First-principles data

## ordered In$_{0.4}$Al$_{0.6}$As (space group C2, #5), (001)-plane biaxial strain: +1%
SevenNet-l3i5+D3(BJ) (machine-learned potential) results
strain energy E$_{s}$: 1.480 meV/atom
half-trace of the in-plane stress tensor (compression negative): 0.947 GPa

## wurtzite AlP
PET-MAD-S 1.6+D3(BJ) (machine-learned potential) results
atomic volume: 20.3 Å³ per atom